At the HSE06 level, NaCrHfTe4 in Cm (remark: doubtful: it includes the strain energy of another functional's geometry) shows a heat of formation of -0.86 eV atom⁻¹.

At the r²SCAN level, Zr4AuAsO2 in P-6m2 shows a heat of formation of -1.70 eV atom⁻¹.

According to PET-MAD-S 1.6+D3(BJ) (machine-learned potential), C$_{10}$H$_{8}$BF$_{2}$N$_{2}$ in #2 has a heat of formation of -0.43 eV atom⁻¹.

At the AM05 level, Ba$_{3}$FeNb$_{2}$O$_{9}$ in #164 (remark: doubtful: it includes the strain energy of another functional's geometry) shows a heat of formation of -2.81 eV atom⁻¹.

According to r2SCAN-L, stannite Cu$_{2}$GeTe$_{4}$Zn (remark: doubtful: it includes the strain energy of another functional's geometry) has a heat of formation of -0.21 eV atom⁻¹.

At the GGA-PBEsol level, AlCo$_{2}$Ti$_{2}$ in #71 shows a heat of formation of -0.46 eV atom⁻¹.

At the MACE-MPA-0 (machine-learned potential) level, B$_{4}$Cu$_{2}$Mn in #71 (remark: doubtful: it relaxed to a cell whose proportions differ from the given one's by over 8%) shows a heat of formation of 0.07 eV atom⁻¹.

According to LAK, RuSiZr in #129 (remark: doubtful: it includes the strain energy of another functional's geometry) has a heat of formation of -0.82 eV atom⁻¹.